parallel-stacked bilayer H-MoTe2 (AbA BcB), under a vertical pressure of 2 GPa, sites lettered from the bottom, anions in capitals by DFT (LDA) (remark: not checked against measurements) → van der Waals gap (distance between facing atomic planes) 3.107 Å, potential step ΔV (upper minus lower vacuum) -96.7 mV, rigid-layer shear mode frequency 23.9 cm^-1, interlayer breathing mode frequency in the rigid-layer approximation 35.3 cm^-1, E_VB(K) − E_(VB−1)(K) 123 meV, difference in mean electrostatic potential at the atomic sites (upper layer minus lower) -89.5 mV